delta′-NbN in P63/mmc, +1.6% uniaxial strain along [0001], other dimensions held / r²SCAN+rVV10 / theoretical VBM–CBM gap 0.00 eV [measured: unstrained NbN (phase not stated): band gap = 0 eV (a metal, no gap)]
Ti2ZnSn intermetallic in I-4m2 / DFT-r2SCAN / lowest zone-center optical phonon frequency (negative if imaginary) 112.4 cm⁻¹ / phonon-limited basal-plane resistivity at 300 K 61.77 micro-ohm cm / ρph(300 K) along c 45.33 micro-ohm cm / electron-phonon coupling constant λ 0.282 / conduction-electron mean free path at 300 K 5.278 nm